Calculated properties

crystal & symmetry & case & functional & remark & average volume per atom [Å³ per atom] \\
\hline
Zr$_3$SrO$_6$ & R32 & at 15 GPa & PBEsol & - & 12.0 \\
CoPtSi & Pm & - & RPBE & doubtful & 13.4 \\